Calculated properties

r2SCAN gives CuAu-ordered GaSb0.5As0.5 a Fröhlich effective mass for holes of 0.23 m0 and an electron Fröhlich mass of 0.030 m0.